Calculated properties

formula & space group & system & theory & surface energy σ [J m⁻²] \\
\hline
(110)-oriented CsCl-type nickel monoaluminide surface & - & thickness t = 12.3 Å & DFT-PBE & 1.6 \\
In2ScAlN4 & Cm & (010) surface, 3.4 Å film & PET-OMat-S+D3(BJ) (machine-learned potential) & 1.5 \\